Simulation summary

compound & symmetry & system & functional & volume [Å³/atom] \\
\hline
GaAl5PAs5 & #156 & - & GFN1-xTB (tight binding) & 21.9 \\
Cd3Hg3Se2Te4 & #8 & uniaxial strain ∥ [010]: +1.2% & r2SCAN+rVV10 & 32.6 \\